DFT results

1. oxidation by aqueous HO2⁻ of the Si–H bond in silicon modeled as a Si(SiH3)3–H cluster, 1 further explicit water, etchant at 1 mol/L, multistep oxidation: ωB97M-V/SMD//B3LYP-D4 (remark: this method missed its lab check; probably too high, as this functional overestimates saddles with a long O-O bond; with so few waters the separated reactants lie too high, so the etchant seems too reactive) ΔE(TS2) relative to separated reactants, H-O formation with Si-H and O-O cleavage 41.0 kJ mol⁻¹
2. Ge–O bond cleavage in GeH(SiH3)2-OH (a cluster model of SiGe) by H3PO4 in aqueous solution, 3 further explicit waters, etchant at 1 mol/L, associative path: ωB97M-V/SMD//B3LYP-D4 (remark: this method missed its lab check; no saddle was found, so a constrained structure stands in for it) electronic energy of the second transition state (Ge–O bond breaking) with respect to the isolated reactants -50.1 kJ mol⁻¹